Calculated properties

Al2WV3C2 (P3m1), neutral vanadium-on-aluminum antisite defect (next to 6 Al, 3 V and 3 W), relative to the pure elements, supercell of 32 atoms
functional: PBEsol
formation energy: 0.85 eV

Ca2Pd4ZnGe3 (P-4m2), In substituting for Pd (site 1 of 3), 1 in 16
functional: r2SCAN
lattice constant a: 4.261 Å
lattice constant c: 10.40 Å
mean distance from the doped site to its 4 nearest neighbours: 2.696 Å
change in volume per atom: 1.006 %

In2Al2PSbAs2 (Cmm2)
functional: LDA
volume: 25.4 Å³ per atom

pyrochlore Sn2Eu2O7
functional: HSEsol
largest spin moment on one atom: 5.970 μB

Sc2C3N6 (R32)
functional: r2SCAN
hole mass (harmonic mean over directions): 0.920 m_e
shear modulus (Hill average): 33.61 GPa
Young's modulus (Hill average): 90.31 GPa
elastic constant C11: 100.2 GPa
elastic constant C12: 54.88 GPa
elastic constant C13: 92.46 GPa

TiEuO3Cl (C2/m)
functional: r2SCAN
formation energy: -3.14 eV per atom

PdRh3Y4 (P4/mmm), iridium-for-rhodium substitution (site 3 of 3), on 1 of 12 sublattice sites
functional: r2SCAN
lattice constant a: 4.840 Å
lattice constant c: 6.929 Å
mean distance from the doped site to its 8 nearest neighbours: 2.954 Å
change in volume per atom: -0.008 %

Cu4Ag4PtRu5 (P-1)
functional: PBEsol
formation energy: 0.23 eV per atom

NiSe (R-3m), free-standing 2D crystal, 2-layer
functional: LDA
work function: 4.74 eV

Bi2Se3O10 (C2/c), antimony-for-selenium substitution (3-fold site), on 1 of 6 sublattice sites
functional: DD-RSH-CAM
calculated gap between filled and empty levels: 2.610 eV
net spin moment of the cell: 1 μB
largest spin moment on one atom: 0.169 μB

InAlPSb (R3m), neutral In-on-Al antisite (next to 3 P and 1 Sb), 32-atom cell
functional: PBEsol
calculated gap between filled and empty levels: 0.000 eV

Cu2Pt(001) (I41/amd), slab thickness = 5.6 Å
functional: HSE06
density of states within about 0.2 eV of the Fermi level: 0.295 states/eV per atom